First-principles data

[rev-vdW-DF2+U] CuFeK2C6N6 [P-1], V_{N} (q = 0) (site 3 of 3), 32-atom cell: net spin moment of the cell = 0.999 μB, largest spin moment on one atom = 0.719 μB
[r²SCAN+rVV10] AlZn2AgS4 [I-42m], Au_{Zn}, 1 in 8: net spin moment of the cell = 1 μB, largest spin moment on one atom = 0.226 μB
[HISS] CuNpCsS3 [Cmcm], Co_{Cu}, 1 in 6: net spin moment of the cell = 20 μB, largest spin moment on one atom = 2.894 μB
[PBEsol] EuI2 [P21/c], S substituting for I (4-fold site), 1 in 16: net spin moment of the cell = 55 μB, largest spin moment on one atom = 6.867 μB
[rVV10] Ba2Bi2Se5 [P-3m1], neutral Bi-on-Se antisite (next to 6 Ba), 36-atom cell: net spin moment of the cell = 0.933 μB
[r²SCAN] pseudolyonsite (V2Cu3O8), Se_{O} (site 2 of 4), 1 in 16 (remark: not the ground state): net spin moment of the cell = 5.999 μB, largest spin moment on one atom = 0.671 μB
[r²SCAN] GaCrInF6 [C2], F_{i} (q = 0), 27-atom cell: net spin moment of the cell = 11 μB, largest spin moment on one atom = 3.275 μB
[optB88-vdW] FeCuSb [R3m], Co_{Cu} (8-fold site), 1 in 8 (remark: doubtful): net spin moment of the cell = 16.54 μB
[r²SCAN] BiKS2 [P-3m1], Bi_{S} (q = 0), 36-atom cell (remark: doubtful): net spin moment of the cell = 0.999 μB
[r²SCAN+rVV10] Ba2ZrTiO6 [Fm-3m], V substituting for Ti, 1 in 4: net spin moment of the cell = 1 μB, largest spin moment on one atom = 0.841 μB
[PBEsol] Ga4Al3N3P4 [Cm], neutral N vacancy (next to 1 Al and 3 Ga), 42-atom cell (remark: doubtful): net spin moment of the cell = 0.116 μB, largest spin moment on one atom = 0.007 μB
[OFR2] Pb3O4 [Pbam], Nb substituting for Pb (site 1 of 2), 1 in 12 (remark: doubtful): net spin moment of the cell = 0.500 μB, largest spin moment on one atom = 0.111 μB
[r²SCAN+rVV10] Ge2SnF8, V_{F} (q = 0) (site 1 of 3) in a sheet, 33-atom cell: net spin moment of the cell = 1 μB, largest spin moment on one atom = 0.198 μB
[r²SCAN+D3(BJ)-ATM] In3AlAs4 [R3m], neutral As interstitial, 48-atom cell (remark: doubtful): net spin moment of the cell = 0.333 μB, largest spin moment on one atom = 0.061 μB
[HSEsol] zircon-type VYbO4, Sr_{Yb}, 1 in 6: net spin moment of the cell = 6 μB, largest spin moment on one atom = 1.181 μB
[r²SCAN] ordered In0.375Ga0.5Al0.125N [R3m], V_{Ga} (q = 0) (site 2 of 4), 48-atom cell: net spin moment of the cell = 3 μB, largest spin moment on one atom = 0.615 μB
[r²SCAN] β′-MoO3, Au_{Mo} (6-fold site), 1 in 8: net spin moment of the cell = 1 μB, largest spin moment on one atom = 0.807 μB
[r²SCAN] rhombohedral PbCs4Br6, Cu_{Pb}, 1 in 4: net spin moment of the cell = 1 μB, largest spin moment on one atom = 0.509 μB
[r²SCAN+rVV10] double perovskite ScBa2SbO6, Ge_{Sb}, 1 in 4 (remark: doubtful): net spin moment of the cell = 0.937 μB
[PBEsol] open-framework Si (Si24) [Cmcm], Rh substituting for Si (site 3 of 3), 1 in 36 (remark: doubtful: the moment doesn't fit the electron count, so bands are partly filled on this k-mesh): net spin moment of the cell = 0.756 μB, largest spin moment on one atom = 0.084 μB
[mBEEF] TlMgKSiTe4 [I222], Ag_{Mg}, 1 in 4: net spin moment of the cell = 0.999 μB, largest spin moment on one atom = 0.108 μB
[r²SCAN+D3(BJ)] ilmenite-type SnCdO3, tin-site vanadium, 1 in 8: net spin moment of the cell = 0.984 μB, largest spin moment on one atom = 0.837 μB
[r²SCAN+rVV10] Zn4Cd3O7 [Cm], Mn_{Zn} (site 3 of 4), 1 in 12: net spin moment of the cell = 4.92 μB, largest spin moment on one atom = 4.067 μB
[LAK] ordered Mg0.25Zn0.75S [P-43m], Bi_{S}, 1 in 16: net spin moment of the cell = 1 μB, largest spin moment on one atom = 0.523 μB